OsGa3 in P42/mnm (+2.4% biaxial strain in the (001) plane) was studied in PET-OMat-S (machine-learned potential), where its average volume per atom equals 19 A^3/atom.
PtAu$_{2}$Zn in I-4m2 was studied in r2SCAN+rVV10, where its average volume per atom equals 16 A^3/atom.